With r²SCAN, we obtain for an O atom (bonded to 4 In; 3.99 Å from the defect) at an O vacancy (charge +2; the missing O was bonded to 3 In and 1 Zn; nearest metals Zn at 2.1 Å, In at 2.2 Å, In at 2.8 Å, In at 2.9 Å and Ga at 3.1 Å) in In-Ga-Zn oxide (amorphous, 2:1:1 metal atomic ratio) (remark: not checked against measurements; a learned potential made the glass; includes a lasting rearrangement of the glass; without the cell's charged background, about 0.2 eV higher per unit of positive charge; with the core hole its sign may differ) an initial-state O 1s core-level binding energy shift relative to the O average in the defect-free film of 0.41 eV and an O 1s binding energy shift in the initial-state approximation, relative to the same atom without the defect of 0.08 eV. With r²SCAN, we obtain for an O atom (bonded to 1 In, 1 Ga and 1 Zn; 3.01 Å from the defect) at an O vacancy (charge +2; the missing O was bonded to 2 In, 1 Ga and 1 Zn; nearest metals In at 2.1 Å, In at 2.3 Å, Ga at 2.4 Å, Zn at 2.9 Å and Ga at 3.3 Å) in In-Ga-Zn oxide (amorphous, 3:1:2 metal atomic ratio) (remark: not checked against measurements; a learned potential made the glass; includes a lasting rearrangement of the glass; without the cell's charged background, about 0.2 eV higher per unit of positive charge; with the core hole its sign may differ) an initial-state O 1s core-level binding energy shift relative to the O average in the defect-free film of -0.04 eV and an O 1s binding energy shift in the initial-state approximation, relative to the same atom without the defect of 0.01 eV. With r²SCAN, we obtain for an O atom (bonded to 3 In and 1 Ga; 3.40 Å from the defect) at an O vacancy holding one H (charge +1; as H on metal; the missing O was bonded to 1 In, 1 Ga and 2 Zn; nearest metals Zn at 1.6 Å, In at 2.2 Å, Zn at 2.6 Å, Ga at 3.1 Å and In at 3.4 Å) in amorphous InGaZnO4 (cooled at 270 K/ps) (remark: not checked against measurements; a learned potential made the glass; includes a lasting rearrangement of the glass; without the cell's charged background, about 0.2 eV higher per unit of positive charge; with the core hole its sign may differ) an initial-state O 1s core-level binding energy shift relative to the O average in the defect-free film of 0.31 eV and an O 1s binding energy shift in the initial-state approximation, relative to the same atom without the defect of 0.10 eV. With r²SCAN, we obtain for an O atom (neighbours Zn at 1.84 Å (which has 4 O), Zn at 1.84 Å (4 O), In at 2.11 Å (4 O); H at 2.26 Å; 2.26 Å from the defect) at an O vacancy holding one H (charge -1; as H on metal; the missing O was bonded to 1 In and 3 Zn; nearest metals In at 1.4 Å, Zn at 1.8 Å, Zn at 2.1 Å, Zn at 2.7 Å and Zn at 3.3 Å) in amorphous indium zinc oxide with an atomic In:Zn ratio of 1:3 (remark: not checked against measurements; a learned potential made the glass; it may ionize in a larger cell; metals trap two of the electrons, and in HSE06 such forms are almost never as stable as charge +1; without the cell's charged background, about 0.2 eV higher per unit of positive charge; with the core hole its sign may differ) an initial-state O 1s core-level binding energy shift relative to the O average in the defect-free film of -1.11 eV and an O 1s binding energy shift in the initial-state approximation, relative to the same atom without the defect of -1.66 eV. Calculations on an O atom (bonded to 3 In and 1 Ga; 2.75 Å from the defect) at an O vacancy holding one H (charge -1; as H on metal; the missing O was bonded to 1 In and 2 Ga; nearest metals Ga at 1.8 Å, In at 2.0 Å, Ga at 2.7 Å, Ga at 3.0 Å and Ga at 3.5 Å) in amorphous indium gallium oxide with an atomic In:Ga ratio of 3:1 with r²SCAN (remark: not checked against measurements; a learned potential made the glass; it may ionize in a larger cell; metals trap two of the electrons, and in HSE06 such forms are almost never as stable as charge +1; without the cell's charged background, about 0.2 eV higher per unit of positive charge; with the core hole its sign may differ) yield an initial-state O 1s core-level binding energy shift relative to the O average in the defect-free film of 0.27 eV and an O 1s binding energy shift in the initial-state approximation, relative to the same atom without the defect of 0.05 eV. Calculations on an O atom (bonded to 1 Ga and 2 Zn; 2.92 Å from the defect) at an O vacancy (charge 0; the missing O was bonded to 1 Ga and 3 Zn; nearest metals Zn at 1.4 Å, Zn at 1.6 Å, Zn at 2.0 Å, Ga at 2.5 Å and Zn at 2.9 Å) in In-Ga-Zn oxide (amorphous, 1:3:6 metal atomic ratio) with r²SCAN (remark: not checked against measurements; a learned potential made the glass; with the core hole its sign may differ) yield an initial-state O 1s core-level binding energy shift relative to the O average in the defect-free film of -0.24 eV and an O 1s binding energy shift in the initial-state approximation, relative to the same atom without the defect of -0.16 eV. With r²SCAN, we obtain for an O atom (bonded to 3 In and 1 Zn; 3.52 Å from the defect) at an O vacancy (charge +2; the missing O was bonded to 4 In; nearest metals In at 2.1 Å, In at 2.3 Å, In at 2.3 Å, In at 2.6 Å and Zn at 3.0 Å) in amorphous indium zinc oxide with an atomic In:Zn ratio of 1:1 (remark: not checked against measurements; a learned potential made the glass; without the cell's charged background, about 0.2 eV higher per unit of positive charge; with the core hole its sign may differ) an initial-state O 1s core-level binding energy shift relative to the O average in the defect-free film of 0.24 eV and an O 1s binding energy shift in the initial-state approximation, relative to the same atom without the defect of -0.29 eV. With r²SCAN, we obtain for an O atom (bonded to 3 Ga; 3.73 Å from the defect) at interstitial H (charge +1; as a hydroxyl; nearest metals Ga at 2.5 Å, Ga at 2.5 Å, Zn at 2.5 Å, Zn at 2.5 Å and Ga at 2.6 Å) in amorphous gallium zinc oxide with an atomic Ga:Zn ratio of 5:1 (remark: not checked against measurements; a learned potential made the glass; includes a lasting rearrangement of the glass; without the cell's charged background, about 0.2 eV higher per unit of positive charge; with the core hole its sign may differ) an initial-state O 1s core-level binding energy shift relative to the O average in the defect-free film of 0.50 eV and an O 1s binding energy shift in the initial-state approximation, relative to the same atom without the defect of 0.18 eV.